{"formula": "Ir8Co", "sg": "I4/mmm", "case": "(110) slab, 11.4-Å-thick slab", "xc": "LDA", "remark": "doubtful: it includes the strain energy of another functional's geometry", "surface energy σ [J m⁻²]": 3.4}
{"formula": "Ta5Mo4Pt", "sg": "P4/mmm", "case": "(101) slab, 12.6-Å-thick slab", "xc": "r2SCAN+SOC", "remark": "doubtful: it includes the strain energy of another functional's geometry", "surface energy σ [J m⁻²]": 3.2}
{"formula": "Sc4CoCu3", "sg": "P4/mmm", "case": "(110) slab, 8.9-Å-thick slab", "xc": "HSE06", "remark": "doubtful: it includes the strain energy of another functional's geometry", "surface energy σ [J m⁻²]": 1.5}
{"formula": "U2Co2In", "sg": "P4/mbm", "case": "(100) surface, 7.3 Å film", "xc": "LDA", "remark": "doubtful: it includes the strain energy of another functional's geometry", "surface energy σ [J m⁻²]": 2.0}
{"formula": "Ti5CrRh4", "sg": "P4/mmm", "case": "(110) surface, 4.2 Å film", "xc": "MACE-MPA-0 (machine-learned potential)", "surface energy σ [J m⁻²]": 1.9}
{"formula": "SrY2Ni4Ga2", "sg": "C2/m", "case": "(010) slab, 4.1-Å-thick slab", "xc": "r2SCAN", "surface energy σ [J m⁻²]": 1.3}
{"formula": "LuRe2", "sg": "P63/mmc", "case": "(10-10) slab, 9.2-Å-thick slab", "xc": "r2SCAN", "surface energy σ [J m⁻²]": 2.5}
{"formula": "Sc6Zr2O", "sg": "C2/m", "case": "(100) slab, 5.8-Å-thick slab", "xc": "TM", "remark": "doubtful: it includes the strain energy of another functional's geometry", "surface energy σ [J m⁻²]": 1.6}
{"formula": "MgCu2Se2", "sg": "R-3m", "case": "(11-20) surface, 3.9 Å film", "xc": "PBEsol", "surface energy σ [J m⁻²]": 0.4}
{"formula": "MgCd3S2Te2", "sg": "Cm", "case": "(010) surface, 8.7 Å film", "xc": "PET-MAD-S 1.6+D3(BJ) (machine-learned potential)", "surface energy σ [J m⁻²]": 0.5}
{"formula": "ScAlO3", "sg": "P21/m", "case": "(010) slab, 8.1-Å-thick slab", "xc": "HSE06", "surface energy σ [J m⁻²]": 1.6}
{"formula": "AgCdInSe3", "sg": "Cm", "case": "(010) surface, 8.5 Å film", "xc": "PBEsol+D3(BJ)", "remark": "doubtful: it includes the strain energy of another functional's geometry", "surface energy σ [J m⁻²]": 0.6}
{"formula": "V3Al", "sg": "Cmmm", "case": "(010) surface, 6.4 Å film", "xc": "PET-MAD-S 1.6 (machine-learned potential)", "surface energy σ [J m⁻²]": 2.2}
{"formula": "MgIn2", "sg": "P-62m", "case": "(10-10) slab, 19.4-Å-thick slab", "xc": "PBEsol", "surface energy σ [J m⁻²]": 0.6}
{"formula": "NbO2", "sg": "P-1", "case": "(010) slab, 8.6-Å-thick slab", "xc": "MACE-MPA-0 (machine-learned potential)", "surface energy σ [J m⁻²]": 0.8}
{"formula": "ZrInSn", "sg": "Cmcm", "case": "(001) surface, 6.2 Å film", "xc": "HSE06", "remark": "doubtful: it includes the strain energy of another functional's geometry", "surface energy σ [J m⁻²]": 1.2}